Computed values

r2SCAN on r2SCAN+rVV10 geometries gives a Ga atom (bonded to 3 C, and to 2 Ru and Al of the surface) of intact adsorbed GaMe3 on bare RuAl(110) (coverage 1.00 per nm²) (remark: at best metastable, as a reacted form is lower) a ground-state Bader charge of Ga of 0.89 e, a Bader charge of Ga with the core hole (hole charge included) of 0.93 e and a Bader electrons gained by the adsorbate upon core-hole creation (overestimates the charge transfer) of 0.82. DFT (r2SCAN) predicts that As substituting for N next to O substituting for N (As_N–O_N) in wurtzite GaN in P63mc, #186 (charge +1, atom: Ga with 2 N at 1.91 Å, 1 O at 2.02 Å and 1 As at 2.25 Å, 2.0 Å from the defect) has a ground-state Bader charge of Ga of 1.44 e and a Ga Bader charge variation ΔQ with respect to the perfect lattice of -0.17 e.